According to DFT-HSE06, tetragonal RaBaCuScO3Te [P4/nmm] has a theoretical lowest direct bandgap of 2.08 eV and a bandgap calculated with spin–orbit coupling (SOC) of 1.81 eV.
At the r²SCAN+rVV10 level, rhombohedral LaIr4Sn3Sb9 [R3] shows a theoretical lowest direct bandgap of 0.61 eV.
According to r²SCAN+D4, trigonal Sc4Se3SCl4 [P3m1] has a theoretical lowest direct bandgap of 2.54 eV.
At the DFT-HSE06 level, antifluorite Li2Te [Fm-3m] shows a theoretical lowest direct bandgap of 4.04 eV.
According to DFT-HSE06, hexagonal Na3As [P63cm] has a theoretical lowest direct bandgap of 0.75 eV and a bandgap calculated with spin–orbit coupling (SOC) of 0.67 eV.
At the DFT-HSE06 level, monoclinic Rb8Zn4Ge4O15(O2) [P21] shows a theoretical lowest direct bandgap of 4.44 eV and a bandgap calculated with spin–orbit coupling (SOC) of 4.44 eV.
According to DFT-HSE06, trigonal Ca6Lu2O9 [P-3m1] has a theoretical lowest direct bandgap of 5.61 eV.
At the DFT-HSE06 level, hexagonal WN2 [P-6m2] shows a theoretical lowest direct bandgap of 1.99 eV.